Computed values

CaZrIr2Al [I-4m2, tetragonal] by r2SCAN → ΔHf -0.81 eV per atom